DFT results

r²SCAN+rVV10+SOC run on GaCuTeS in Cc finished: energy of mixing ΔE_mix (reference states: CuGaS2 and CuGaTe2, both in space group I-42d) = 37.52 meV per atom
PET-OMat-S+D3(BJ) (machine-learned potential) run on CuRbTe in P63/mmc (remark: without LO-TO splitting) finished: highest phonon wavenumber at q = 0 (without LO–TO splitting) = 174 cm^-1
N12 run on AgBa2PO6 in I4/m finished: N(E) within ~0.2 eV of EF = 1.125 states/eV per atom
PET-OMAD-S (machine-learned potential) run on MgGeN2 (magnesium germanium nitride) in R-3m, uniaxial strain ∥ [11-20]: +1% finished: average κL at 300 K = 18.75 W m⁻¹ K⁻¹, κL perpendicular to c at 300 K = 20.54 W m⁻¹ K⁻¹, lattice contribution to the c-axis thermal conductivity at 300 K = 15.16 W m⁻¹ K⁻¹, κl,avg (300 K, no isotope scattering) = 19.79 W m⁻¹ K⁻¹
HSE06 run on HfSeH2 in R3m finished: cell volume per atom = 11.9 Å^3/atom
r²SCAN-L run on SnHf3Ba4O12 in P4/mmm finished: computed electronic band gap = 3.03 eV
HSE06 run on AlCd2AgO4 in I-42m finished: computed electronic band gap = 1.37 eV
SevenNet-0 (machine-learned potential) run on Zn3HgS2Se2 in R3m finished: GH = 20.58 GPa, polycrystalline Young's modulus (Hill) = 55.04 GPa, second-order elastic constant C11 = 88.11 GPa, second-order elastic constant C12 = 41.92 GPa, second-order elastic constant C13 = 36.50 GPa, second-order elastic constant C33 = 101.6 GPa
SCAN+rVV10 run on Pb2SBr2 in R-3m finished: harmonic mean of the directional hole effective masses = 0.470 m_e
r²SCAN run on Ca4As2BrI in R-3m, constrained to the Sr4As2BrI lattice (remark: without LO-TO splitting) finished: highest phonon wavenumber at q = 0 (without LO–TO splitting) = 207 cm^-1
HISS run on InCo2Zr in Immm finished: magnetic moment = 0.83 μ_B/atom
HSE06 run on InZrSb2 in Amm2 finished: computed electronic band gap = 0.00 eV
r²SCAN+D3(BJ) run on LaCuO3 in R-3c finished: E_form = -2.29 eV/atom
r²SCAN run on VW2Si2C5 in P3m1 finished: N(E) within ~0.2 eV of EF = 0.309 states/eV per atom
PBEsol run on MnPdLaGe2 in I-4m2, P = 10 GPa finished: lowest zone-centre optic mode frequency (negative when imaginary) = 90.42 cm^-1
AM05 run on Cd3SnS3Se in R3m (remark: doubtful: it includes the strain energy of another functional's geometry) finished: E_form = -0.44 eV/atom